First-principles data

r²SCAN run on am-InGaZnO4, O atom (bonded to 1 Ga and 3 Zn; 2.81 Å from the defect) at an O vacancy (charge +2; the missing O was bonded to 2 Ga and 1 Zn; nearest metals Ga at 2.1 Å, Zn at 2.2 Å, Ga at 2.6 Å, Zn at 3.0 Å and In at 3.2 Å) (remark: such values missed their lab check; a learned potential made the glass) finished: nuclear quadrupole coupling constant C_Q of ¹⁷O = -3.24 MHz, EFG tensor asymmetry = 0.70